junction between InP and In<sub>0.875</sub>Al<sub>0.125</sub>As<sub>0.25</sub>P<sub>0.75</sub>, coherently strained to (001)-oriented InP by HSE06 + SOC -> band offset CBM(In<sub>0.875</sub>Al<sub>0.125</sub>As<sub>0.25</sub>P<sub>0.75</sub>) − CBM(InP) 0.049 eV, band offset VBM(InP) − VBM(In<sub>0.875</sub>Al<sub>0.125</sub>As<sub>0.25</sub>P<sub>0.75</sub>) -0.079 eV, theoretical band gap E<sub>g</sub> of InP 1.384 eV, theoretical band gap E<sub>g</sub> of In<sub>0.875</sub>Al<sub>0.125</sub>As<sub>0.25</sub>P<sub>0.75</sub> 1.354 eV
junction between Al<sub>0.9375</sub>Ga<sub>0.0625</sub>As<sub>0.5625</sub>P<sub>0.4375</sub> and GaAs, coherently strained to (110)-oriented GaAs by HSE06 + SOC -> band offset CBM(GaAs) − CBM(Al<sub>0.9375</sub>Ga<sub>0.0625</sub>As<sub>0.5625</sub>P<sub>0.4375</sub>) 0.010 eV, band offset VBM(Al<sub>0.9375</sub>Ga<sub>0.0625</sub>As<sub>0.5625</sub>P<sub>0.4375</sub>) − VBM(GaAs) -0.697 eV, theoretical band gap E<sub>g</sub> of Al<sub>0.9375</sub>Ga<sub>0.0625</sub>As<sub>0.5625</sub>P<sub>0.4375</sub> 1.991 eV, theoretical band gap E<sub>g</sub> of GaAs 1.304 eV
junction between Al0.25In0.75Sb and Al0.0625In0.9375Sb, coherently strained to (001)-oriented Al0.0625In0.9375Sb by HSE06 + SOC -> band offset CBM(In<sub>0.9375</sub>Al<sub>0.0625</sub>Sb) − CBM(In<sub>0.75</sub>Al<sub>0.25</sub>Sb) -0.193 eV, band offset VBM(In<sub>0.75</sub>Al<sub>0.25</sub>Sb) − VBM(In<sub>0.9375</sub>Al<sub>0.0625</sub>Sb) -0.037 eV, theoretical band gap E<sub>g</sub> of Al0.25In0.75Sb 0.424 eV, theoretical band gap E<sub>g</sub> of Al0.0625In0.9375Sb 0.193 eV
junction between Ga<sub>0.9375</sub>Al<sub>0.0625</sub>N and Ga<sub>0.4375</sub>Al<sub>0.5625</sub>N, coherently strained to (0001)-oriented GaN by HSE06 + SOC -> band offset CBM(Al<sub>0.5625</sub>Ga<sub>0.4375</sub>N) − CBM(Al<sub>0.0625</sub>Ga<sub>0.9375</sub>N) 0.582 eV, theoretical band gap E<sub>g</sub> of Ga0.9375Al0.0625N 3.346 eV, theoretical band gap E<sub>g</sub> of Ga0.4375Al0.5625N 4.217 eV
junction between SrSn0.75Zr0.25O3 and Y0.5La0.5ScO3, coherently strained to (001)-oriented SrSn0.75Zr0.25O3 by a dielectric-dependent hybrid + SOC (remark: this method failed a lab check: barrier for electrons) -> band offset CBM(La<sub>0.5</sub>Y<sub>0.5</sub>ScO<sub>3</sub>) − CBM(SrZr<sub>0.25</sub>Sn<sub>0.75</sub>O<sub>3</sub>) 1.467 eV
junction between Ge and Ge<sub>0.6875</sub>Si<sub>0.3125</sub>, coherently strained to (110)-oriented Ge by HSE06 + SOC -> band offset CBM(Si<sub>0.3125</sub>Ge<sub>0.6875</sub>) − CBM(Ge) -0.030 eV, band offset VBM(Ge) − VBM(Si<sub>0.3125</sub>Ge<sub>0.6875</sub>) 0.207 eV, theoretical band gap E<sub>g</sub> of Ge 0.716 eV, theoretical band gap E<sub>g</sub> of Ge0.6875Si0.3125 0.893 eV
junction between InP<sub>0.75</sub>As<sub>0.25</sub> and Ga<sub>0.625</sub>In<sub>0.375</sub>As, coherently strained to (001)-oriented InP by HSE06 + SOC -> band offset CBM(In<sub>0.375</sub>Ga<sub>0.625</sub>As) − CBM(InAs<sub>0.25</sub>P<sub>0.75</sub>) -0.184 eV, band offset VBM(InAs<sub>0.25</sub>P<sub>0.75</sub>) − VBM(In<sub>0.375</sub>Ga<sub>0.625</sub>As) -0.308 eV, theoretical band gap E<sub>g</sub> of InP0.75As0.25 1.094 eV, theoretical band gap E<sub>g</sub> of Ga0.625In0.375As 0.602 eV
junction between AlSb and Al<sub>0.875</sub>In<sub>0.125</sub>Sb, coherently strained to (001)-oriented GaSb by HSE06 + SOC -> band offset CBM(In<sub>0.125</sub>Al<sub>0.875</sub>Sb) − CBM(AlSb) 0.001 eV, band offset VBM(AlSb) − VBM(In<sub>0.125</sub>Al<sub>0.875</sub>Sb) -0.106 eV, theoretical band gap E<sub>g</sub> of AlSb 1.456 eV, theoretical band gap E<sub>g</sub> of Al0.875In0.125Sb 1.352 eV
junction between Al<sub>0.25</sub>Ga<sub>0.75</sub>As<sub>0.4375</sub>Sb<sub>0.5625</sub> and AlSb<sub>0.5625</sub>As<sub>0.4375</sub>, coherently strained to (110)-oriented InP by HSE06 + SOC -> band offset CBM(AlAs<sub>0.4375</sub>Sb<sub>0.5625</sub>) − CBM(Al<sub>0.25</sub>Ga<sub>0.75</sub>As<sub>0.4375</sub>Sb<sub>0.5625</sub>) 0.026 eV, band offset VBM(Al<sub>0.25</sub>Ga<sub>0.75</sub>As<sub>0.4375</sub>Sb<sub>0.5625</sub>) − VBM(AlAs<sub>0.4375</sub>Sb<sub>0.5625</sub>) 0.324 eV, theoretical band gap E<sub>g</sub> of Al<sub>0.25</sub>Ga<sub>0.75</sub>As<sub>0.4375</sub>Sb<sub>0.5625</sub> 1.049 eV, theoretical band gap E<sub>g</sub> of AlSb0.5625As0.4375 1.399 eV
junction between ZnSe<sub>0.9375</sub>S<sub>0.0625</sub> and Cd<sub>0.5625</sub>Zn<sub>0.4375</sub>S, coherently strained to (001)-oriented GaAs by HSE06 + SOC -> band offset CBM(Zn<sub>0.4375</sub>Cd<sub>0.5625</sub>S) − CBM(ZnS<sub>0.0625</sub>Se<sub>0.9375</sub>) -0.457 eV, band offset VBM(ZnS<sub>0.0625</sub>Se<sub>0.9375</sub>) − VBM(Zn<sub>0.4375</sub>Cd<sub>0.5625</sub>S) 0.627 eV, theoretical band gap E<sub>g</sub> of ZnSe0.9375S0.0625 2.340 eV, theoretical band gap E<sub>g</sub> of Cd0.5625Zn0.4375S 2.510 eV
junction between Mg<sub>0.125</sub>Cd<sub>0.875</sub>S and Hg<sub>0.4375</sub>Zn<sub>0.125</sub>Mg<sub>0.4375</sub>S<sub>0.75</sub>Te<sub>0.25</sub>, coherently strained to (001)-oriented InP by HSE06 + SOC -> band offset CBM(Hg<sub>0.4375</sub>Zn<sub>0.125</sub>Mg<sub>0.4375</sub>S<sub>0.75</sub>Te<sub>0.25</sub>) − CBM(Cd<sub>0.875</sub>Mg<sub>0.125</sub>S) -0.159 eV, band offset VBM(Cd<sub>0.875</sub>Mg<sub>0.125</sub>S) − VBM(Hg<sub>0.4375</sub>Zn<sub>0.125</sub>Mg<sub>0.4375</sub>S<sub>0.75</sub>Te<sub>0.25</sub>) -0.730 eV, theoretical band gap E<sub>g</sub> of Mg0.125Cd0.875S 2.309 eV, theoretical band gap E<sub>g</sub> of Hg<sub>0.4375</sub>Zn<sub>0.125</sub>Mg<sub>0.4375</sub>S<sub>0.75</sub>Te<sub>0.25</sub> 1.420 eV
junction between Al0.875In0.125As and Ge, coherently strained to (110)-oriented Al0.875In0.125As by HSE06 + SOC (remark: this method failed a lab check: barrier for electrons) -> band offset CBM(Ge) − CBM(In<sub>0.125</sub>Al<sub>0.875</sub>As) -0.295 eV
junction between GaP<sub>0.4375</sub>As<sub>0.5625</sub> and Ga<sub>0.625</sub>Al<sub>0.375</sub>P, coherently strained to (001)-oriented GaP by HSE06 + SOC -> band offset CBM(Al<sub>0.375</sub>Ga<sub>0.625</sub>P) − CBM(GaAs<sub>0.5625</sub>P<sub>0.4375</sub>) -0.211 eV, band offset VBM(GaAs<sub>0.5625</sub>P<sub>0.4375</sub>) − VBM(Al<sub>0.375</sub>Ga<sub>0.625</sub>P) 0.662 eV, theoretical band gap E<sub>g</sub> of GaP0.4375As0.5625 1.764 eV, theoretical band gap E<sub>g</sub> of Ga0.625Al0.375P 2.215 eV
junction between GaSb and Al<sub>0.375</sub>Ga<sub>0.625</sub>As<sub>0.0625</sub>Sb<sub>0.9375</sub>, coherently strained to (001)-oriented GaSb by HSE06 + SOC -> band offset CBM(Al<sub>0.375</sub>Ga<sub>0.625</sub>As<sub>0.0625</sub>Sb<sub>0.9375</sub>) − CBM(GaSb) 0.223 eV, band offset VBM(GaSb) − VBM(Al<sub>0.375</sub>Ga<sub>0.625</sub>As<sub>0.0625</sub>Sb<sub>0.9375</sub>) 0.198 eV, theoretical band gap E<sub>g</sub> of GaSb 0.589 eV, theoretical band gap E<sub>g</sub> of Al<sub>0.375</sub>Ga<sub>0.625</sub>As<sub>0.0625</sub>Sb<sub>0.9375</sub> 1.010 eV
junction between β-Ga<sub>1.75</sub>Al<sub>0.25</sub>O<sub>3</sub> and β-Al<sub>0.25</sub>In<sub>0.25</sub>Ga<sub>1.5</sub>O<sub>3</sub>, coherently strained to (001)-oriented β-Al<sub>0.25</sub>In<sub>0.25</sub>Ga<sub>1.5</sub>O<sub>3</sub> by a dielectric-dependent hybrid + SOC -> band offset CBM(β-Al0.25In0.25Ga1.5O3) − CBM(β-Ga1.75Al0.25O3) -0.156 eV, theoretical band gap E<sub>g</sub> of β-Ga1.75Al0.25O3 5.055 eV, theoretical band gap E<sub>g</sub> of β-Al<sub>0.25</sub>In<sub>0.25</sub>Ga<sub>1.5</sub>O<sub>3</sub> 4.929 eV
junction between Al<sub>0.1875</sub>In<sub>0.8125</sub>As and In<sub>0.875</sub>Ga<sub>0.125</sub>As<sub>0.0625</sub>P<sub>0.9375</sub>, coherently strained to (001)-oriented InP by HSE06 + SOC -> band offset CBM(In<sub>0.875</sub>Ga<sub>0.125</sub>As<sub>0.0625</sub>P<sub>0.9375</sub>) − CBM(In<sub>0.8125</sub>Al<sub>0.1875</sub>As) 0.184 eV, band offset VBM(In<sub>0.8125</sub>Al<sub>0.1875</sub>As) − VBM(In<sub>0.875</sub>Ga<sub>0.125</sub>As<sub>0.0625</sub>P<sub>0.9375</sub>) 0.353 eV, theoretical band gap E<sub>g</sub> of Al0.1875In0.8125As 0.751 eV, theoretical band gap E<sub>g</sub> of In<sub>0.875</sub>Ga<sub>0.125</sub>As<sub>0.0625</sub>P<sub>0.9375</sub> 1.289 eV
Hg0.125Mg0.875S/Hg0.375Zn0.625S on GaAs(110) by HSE06 + SOC -> band offset CBM(Hg<sub>0.375</sub>Zn<sub>0.625</sub>S) − CBM(Hg<sub>0.125</sub>Mg<sub>0.875</sub>S) -0.787 eV, band offset VBM(Hg<sub>0.125</sub>Mg<sub>0.875</sub>S) − VBM(Hg<sub>0.375</sub>Zn<sub>0.625</sub>S) -0.839 eV, theoretical band gap E<sub>g</sub> of Hg<sub>0.125</sub>Mg<sub>0.875</sub>S 3.422 eV, theoretical band gap E<sub>g</sub> of Hg<sub>0.375</sub>Zn<sub>0.625</sub>S 1.797 eV
junction between Ga0.125Al0.875As and In0.1875Al0.5625Ga0.25As, coherently strained to (001)-oriented Ga0.125Al0.875As by HSE06 + SOC -> band offset CBM(In<sub>0.1875</sub>Al<sub>0.5625</sub>Ga<sub>0.25</sub>As) − CBM(Al<sub>0.875</sub>Ga<sub>0.125</sub>As) 0.108 eV, band offset VBM(Al<sub>0.875</sub>Ga<sub>0.125</sub>As) − VBM(In<sub>0.1875</sub>Al<sub>0.5625</sub>Ga<sub>0.25</sub>As) -0.234 eV, theoretical band gap E<sub>g</sub> of Ga0.125Al0.875As 1.985 eV, theoretical band gap E<sub>g</sub> of In<sub>0.1875</sub>Al<sub>0.5625</sub>Ga<sub>0.25</sub>As 1.859 eV
β-AlGaO3/β-Al1.25Ga0.75O3 on β-Ga2O3(010) by a dielectric-dependent hybrid + SOC -> band offset CBM(β-Al<sub>1.25</sub>Ga<sub>0.75</sub>O<sub>3</sub>) − CBM(β-AlGaO<sub>3</sub>) 0.187 eV, theoretical band gap E<sub>g</sub> of β-AlGaO<sub>3</sub> 6.116 eV, theoretical band gap E<sub>g</sub> of β-Al<sub>1.25</sub>Ga<sub>0.75</sub>O<sub>3</sub> 6.367 eV
MgS/ZnSe0.8125Te0.1875 on GaAs(001) by HSE06 + SOC -> band offset CBM(ZnSe<sub>0.8125</sub>Te<sub>0.1875</sub>) − CBM(MgS) -0.484 eV, band offset VBM(MgS) − VBM(ZnSe<sub>0.8125</sub>Te<sub>0.1875</sub>) -2.044 eV, theoretical band gap E<sub>g</sub> of MgS 4.534 eV, theoretical band gap E<sub>g</sub> of ZnSe<sub>0.8125</sub>Te<sub>0.1875</sub> 2.006 eV
junction between Zn<sub>0.5</sub>Mg<sub>0.5</sub>S<sub>0.125</sub>Se<sub>0.875</sub> and Al<sub>0.9375</sub>In<sub>0.0625</sub>As, coherently strained to (110)-oriented GaAs by HSE06 + SOC (remark: this method failed a lab check: barrier for electrons) -> band offset CBM(In<sub>0.0625</sub>Al<sub>0.9375</sub>As) − CBM(Zn<sub>0.5</sub>Mg<sub>0.5</sub>S<sub>0.125</sub>Se<sub>0.875</sub>) -0.029 eV
junction between In<sub>0.0625</sub>Al<sub>0.6875</sub>Ga<sub>0.25</sub>N and Ga<sub>0.9375</sub>Al<sub>0.0625</sub>N, coherently strained to (0001)-oriented GaN by HSE06 + SOC -> band offset CBM(Al<sub>0.0625</sub>Ga<sub>0.9375</sub>N) − CBM(In<sub>0.0625</sub>Al<sub>0.6875</sub>Ga<sub>0.25</sub>N) -0.531 eV, theoretical band gap E<sub>g</sub> of In<sub>0.0625</sub>Al<sub>0.6875</sub>Ga<sub>0.25</sub>N 4.213 eV, theoretical band gap E<sub>g</sub> of Ga0.9375Al0.0625N 3.346 eV
junction between InAs and InP<sub>0.5</sub>As<sub>0.5</sub>, coherently strained to (001)-oriented GaSb by HSE06 + SOC -> band offset CBM(InAs<sub>0.5</sub>P<sub>0.5</sub>) − CBM(InAs) 0.230 eV, band offset VBM(InAs) − VBM(InAs<sub>0.5</sub>P<sub>0.5</sub>) 0.117 eV, theoretical band gap E<sub>g</sub> of InAs 0.263 eV, theoretical band gap E<sub>g</sub> of InP0.5As0.5 0.610 eV
junction between β-Ga1.5Al0.5O3 and β-Ga1.25Al0.75O3, coherently strained to (010)-oriented β-Ga1.5Al0.5O3 by a dielectric-dependent hybrid + SOC -> band offset CBM(β-Ga1.25Al0.75O3) − CBM(β-Ga1.5Al0.5O3) 0.292 eV, theoretical band gap E<sub>g</sub> of β-Ga1.5Al0.5O3 5.583 eV, theoretical band gap E<sub>g</sub> of β-Ga1.25Al0.75O3 5.912 eV
junction between GaSb<sub>0.5</sub>P<sub>0.5</sub> and MgSe, coherently strained to (110)-oriented InP by HSE06 + SOC (remark: this method failed a lab check: barrier for electrons) -> band offset CBM(MgSe) − CBM(GaP<sub>0.5</sub>Sb<sub>0.5</sub>) 0.403 eV
junction between Al<sub>0.125</sub>Ga<sub>0.875</sub>As<sub>0.1875</sub>Sb<sub>0.8125</sub> and In<sub>0.3125</sub>Al<sub>0.4375</sub>Ga<sub>0.25</sub>Sb, coherently strained to (001)-oriented GaSb by HSE06 + SOC -> band offset CBM(In<sub>0.3125</sub>Al<sub>0.4375</sub>Ga<sub>0.25</sub>Sb) − CBM(Al<sub>0.125</sub>Ga<sub>0.875</sub>As<sub>0.1875</sub>Sb<sub>0.8125</sub>) 0.466 eV, band offset VBM(Al<sub>0.125</sub>Ga<sub>0.875</sub>As<sub>0.1875</sub>Sb<sub>0.8125</sub>) − VBM(In<sub>0.3125</sub>Al<sub>0.4375</sub>Ga<sub>0.25</sub>Sb) -0.011 eV, theoretical band gap E<sub>g</sub> of Al<sub>0.125</sub>Ga<sub>0.875</sub>As<sub>0.1875</sub>Sb<sub>0.8125</sub> 0.548 eV, theoretical band gap E<sub>g</sub> of In<sub>0.3125</sub>Al<sub>0.4375</sub>Ga<sub>0.25</sub>Sb 1.003 eV
junction between Ga<sub>0.1875</sub>Al<sub>0.8125</sub>P and AlP<sub>0.875</sub>As<sub>0.125</sub>, coherently strained to (001)-oriented GaP by HSE06 + SOC -> band offset CBM(AlAs<sub>0.125</sub>P<sub>0.875</sub>) − CBM(Al<sub>0.8125</sub>Ga<sub>0.1875</sub>P) -0.121 eV, band offset VBM(Al<sub>0.8125</sub>Ga<sub>0.1875</sub>P) − VBM(AlAs<sub>0.125</sub>P<sub>0.875</sub>) -0.014 eV, theoretical band gap E<sub>g</sub> of Ga0.1875Al0.8125P 2.208 eV, theoretical band gap E<sub>g</sub> of AlP0.875As0.125 2.074 eV
junction between AlAs and MgSe<sub>0.5</sub>S<sub>0.5</sub>, coherently strained to (110)-oriented Ge by HSE06 + SOC (remark: this method failed a lab check: barrier for electrons) -> band offset CBM(MgS<sub>0.5</sub>Se<sub>0.5</sub>) − CBM(AlAs) 0.141 eV
junction between InAs and InSb<sub>0.5</sub>P<sub>0.5</sub>, coherently strained to (001)-oriented InAs by HSE06 + SOC -> band offset CBM(InP<sub>0.5</sub>Sb<sub>0.5</sub>) − CBM(InAs) 0.497 eV, band offset VBM(InAs) − VBM(InP<sub>0.5</sub>Sb<sub>0.5</sub>) -0.319 eV, theoretical band gap E<sub>g</sub> of InAs 0.300 eV, theoretical band gap E<sub>g</sub> of InSb0.5P0.5 0.478 eV
junction between InP<sub>0.3125</sub>As<sub>0.6875</sub> and InAs, coherently strained to (110)-oriented GaSb by HSE06 + SOC -> band offset CBM(InAs) − CBM(InAs<sub>0.6875</sub>P<sub>0.3125</sub>) -0.088 eV, band offset VBM(InAs<sub>0.6875</sub>P<sub>0.3125</sub>) − VBM(InAs) -0.080 eV, theoretical band gap E<sub>g</sub> of InP0.3125As0.6875 0.421 eV, theoretical band gap E<sub>g</sub> of InAs 0.253 eV
junction between Al<sub>0.8125</sub>In<sub>0.1875</sub>As and Al<sub>0.375</sub>Ga<sub>0.625</sub>As<sub>0.9375</sub>Sb<sub>0.0625</sub>, coherently strained to (001)-oriented AlAs by HSE06 + SOC -> band offset CBM(Al<sub>0.375</sub>Ga<sub>0.625</sub>As<sub>0.9375</sub>Sb<sub>0.0625</sub>) − CBM(In<sub>0.1875</sub>Al<sub>0.8125</sub>As) 0.092 eV, band offset VBM(In<sub>0.1875</sub>Al<sub>0.8125</sub>As) − VBM(Al<sub>0.375</sub>Ga<sub>0.625</sub>As<sub>0.9375</sub>Sb<sub>0.0625</sub>) -0.320 eV, theoretical band gap E<sub>g</sub> of Al0.8125In0.1875As 1.870 eV, theoretical band gap E<sub>g</sub> of Al<sub>0.375</sub>Ga<sub>0.625</sub>As<sub>0.9375</sub>Sb<sub>0.0625</sub> 1.642 eV
Ge/Zn0.9375Mg0.0625S0.1875Se0.8125 on Ge(110) by HSE06 + SOC (remark: this method failed a lab check: barrier for electrons) -> band offset CBM(Zn<sub>0.9375</sub>Mg<sub>0.0625</sub>S<sub>0.1875</sub>Se<sub>0.8125</sub>) − CBM(Ge) 0.047 eV